Calculated properties

Crystal	Functional	Newly formed Sc–H bond distance in product 1 [Å]	Mayer bond order (MBO) of the newly formed Sc–H bond in the first product	q_Sc (Hirshfeld, product 1) [e]	Si-Br bond length in the second product (bond formed by the reaction) [Å]	Mayer bond order (MBO) of the newly formed Si–Br bond in the second product	Hirshfeld (stockholder) charge on the second product's Si atom [e]
homogeneous gas reaction in which ScHBr2 and SiH4 swap ligands to yield ScH2Br and SiH3Br	ωB97X-D3(BJ)	1.80	0.96	0.69	2.21	1.13	0.31